First-principles data

- Mn1 O7 P2 Sr1 (#14), at 600 K: r2SCAN+U phonon frequency at 50% of cumulative κ$_{lat}$ (grain size 100 nm) 56 cm⁻¹, phonon frequency at 90% of cumulative κ$_{lat}$ (grain size 100 nm) 166 cm⁻¹
- Cr2 Li2 N8 O1 Sr6 (#2), free carriers (electrons): r2SCAN+SOC Seebeck coefficient at 300 K and a carrier concentration of 1e+18 cm⁻³ -616 μV K⁻¹, Seebeck coefficient at 300 K and a carrier concentration of 1e+19 cm⁻³ -418 μV K⁻¹, Seebeck coefficient at 300 K and a carrier concentration of 1e+20 cm⁻³ -227 μV K⁻¹, Seebeck coefficient at 300 K and a carrier concentration of 1e+21 cm⁻³ -85 μV K⁻¹
- layered perovskite La$_{2}$Ag$_{2}$Ti$_{3}$O$_{10}$: DFT (r2SCAN) percent a-axis strain at 1% volumetric strain 0.19, % change in c per 1% change in cell volume 0.62
- BiCrGeO6 (P42nm): r2SCAN+U high-frequency edge of the phonon DOS 764 cm⁻¹, phonon band centre 393 cm⁻¹, θ$_{D}$ (from mean phonon frequency) 753 K, largest phonon band gap 80 cm⁻¹, ZPVE 73.0 meV atom⁻¹, specific heat at constant volume at 298 K 0.382 J/(g K)
- Bi1 In1 Ir1 O6 (#163): DFT (r2SCAN) 1D u$_{rms}$(Bi) at 0 K 0.034 Å, 1D u$_{rms}$(In) at 0 K 0.036 Å, 1D u$_{rms}$(Ir) at 0 K 0.028 Å, 1D u$_{rms}$(O) at 0 K 0.059 Å
- Bi1 In1 Se2 (#160): r2SCAN+rVV10 and r2SCAN maximum longitudinal piezoelectric stress coefficient 2.85 C/m2, largest longitudinal piezoelectric charge coefficient 86.8 pC/N, max. shear d coefficient 82.0 pC/N, magnitude of the hydrostatic piezoelectric coefficient d$_{h}$ 63.7 pC/N, highest longitudinal piezoelectric coefficient g 120 mV m/N, max. thickness-mode k² 30.4 %
- chalcopyrite ZnSiP$_{2}$: r2SCAN+SOC intrinsic a-axis thermopower at 900 K -194 μV K⁻¹, S$_{c}$ (undoped, 900 K) -63 μV K⁻¹
- Dy3 Fe1 Ga1 S7 (#173): r2SCAN and HSE06 (remark: signs depend on the cell's orientation) d$_{14}$ -0.1 pC/N, d$_{15}$ -3.8 pC/N, d$_{31}$ -3.6 pC/N, d$_{33}$ 12.1 pC/N
- C2 Mg1 O6 Sr1 (#148): DFT (r2SCAN) wavenumber ν̃ of the most intense IR line 1437 cm⁻¹, integrated molar absorption coefficient of the strongest IR band 5198 km/mol, sum of IR intensities 7007 km/mol, highest polar LO phonon frequency 1579 cm⁻¹
- Ag1 La2 S5 Y1 (#36): DFT (r2SCAN) 1D u$_{rms}$(Ag) at 298 K 0.194 Å, 1D u$_{rms}$(La) at 298 K 0.092 Å, 1D u$_{rms}$(Y) at 298 K 0.087 Å, 1D u$_{rms}$(S) at 298 K 0.099 Å
- ScTaO4 (P21/c): DFT (r2SCAN) low-frequency dielectric constant 64.4
- Ag2 In2 S3 Te1 (#5), p-type conduction: HSE06+SOC Seebeck coefficient at 300 K and a carrier concentration of 1e+18 cm⁻³ 466 μV K⁻¹, Seebeck coefficient at 300 K and a carrier concentration of 1e+19 cm⁻³ 278 μV K⁻¹, Seebeck coefficient at 300 K and a carrier concentration of 1e+20 cm⁻³ 140 μV K⁻¹, Seebeck coefficient at 300 K and a carrier concentration of 1e+21 cm⁻³ 77 μV K⁻¹
- Bi1 Fe1 O6 Sb1 (#147): r2SCAN+U Bi c-axis RMS displacement at 298 K 0.064 Å, 298 K rms displacement ⟨u_⊥c²⟩^(1/2) of bismuth atoms 0.068 Å, Fe c-axis RMS displacement at 298 K 0.081 Å, 298 K rms displacement ⟨u_⊥c²⟩^(1/2) of iron atoms 0.061 Å, Sb c-axis RMS displacement at 298 K 0.064 Å, 298 K rms displacement ⟨u_⊥c²⟩^(1/2) of antimony atoms 0.053 Å
- BiNbO4 (I41/a), electrons: r2SCAN+SOC Seebeck coefficient at 900 K and a carrier concentration of 1e+18 cm⁻³ -833 μV K⁻¹, Seebeck coefficient at 900 K and a carrier concentration of 1e+19 cm⁻³ -634 μV K⁻¹, Seebeck coefficient at 900 K and a carrier concentration of 1e+20 cm⁻³ -436 μV K⁻¹, Seebeck coefficient at 900 K and a carrier concentration of 1e+21 cm⁻³ -238 μV K⁻¹
- Al3 Rh1 S6 (#148): DFT (r2SCAN) (remark: without LO-TO splitting) ω$_{max}$(Γ) 398 cm⁻¹
- B6 Ba2 Cd1 O12 (#148), free carriers (electrons): HSE06+SOC Seebeck coefficient at 600 K and a carrier concentration of 1e+18 cm⁻³ -507 μV K⁻¹, Seebeck coefficient at 600 K and a carrier concentration of 1e+19 cm⁻³ -311 μV K⁻¹, Seebeck coefficient at 600 K and a carrier concentration of 1e+20 cm⁻³ -134 μV K⁻¹
- Ag1 Ge1 Rh1 S4 (#74), at 600 K: DFT (r2SCAN) frequency below which phonons contribute 50% of κ$_{L}$ 42 cm⁻¹, frequency below which phonons contribute 90% of κ$_{L}$ 155 cm⁻¹
- wurtzite BeSe: DFT (r2SCAN) mean on-site interatomic force constant (IFC) for Be 126 N/m, mean on-site interatomic force constant (IFC) for Se 171 N/m
- LiFe2F6 (P42nm): r2SCAN+U and HSE06 low-frequency dielectric constant 7.6
- Ge1 La1 S3 (#14): DFT (r2SCAN) lanthanum phonon band centre 95 cm⁻¹, germanium phonon band centre 217 cm⁻¹, sulfur phonon band centre 225 cm⁻¹
- SmCrS3 (Pnma): DFT (r2SCAN) samarium phonon band centre 105 cm⁻¹, chromium phonon band centre 228 cm⁻¹, sulfur phonon band centre 255 cm⁻¹
- bastnäsite (Ce(CO$_{3}$)F): r2SCAN+U cerium phonon band centre 136 cm⁻¹, carbon phonon band centre 1011 cm⁻¹, oxygen phonon band centre 502 cm⁻¹, fluorine phonon band centre 287 cm⁻¹
- Y2AgCuO4 (P-6m2): DFT (r2SCAN) electron–LO-phonon coupling constant α$_{e}$ 1.79, conduction-band polaron binding energy 105 meV, electron effective mass including polaronic renormalisation 1.3 m_0, hole Fröhlich coupling constant 4.04, hole polaron binding energy 251 meV, average energy of the polar longitudinal-optic modes 57 meV
- Ge2 O7 Sr1 Ti1 (#5): DFT (r2SCAN) most intense Raman peak 535 cm⁻¹, integrated intensity of the strongest Raman line as a percentage of the total 14, scattering efficiency of the strongest Raman-active phonon 93 ×10⁻⁹ per cm per sr, summed Raman efficiency ΣS_i (all peaks) 680 ×10⁻⁹ per cm per sr, isotropic average of the electronic dielectric tensor 3.94